Ge2Ta3(100) (P4/mbm), slab thickness = 10.2 Å
functional: r²SCAN
nearest-neighbor distance averaged over all atoms: 2.614 Å
distance between the top and bottom atomic planes of the slab: 8.973 Å
separation of the closest pair of atoms: 2.567 Å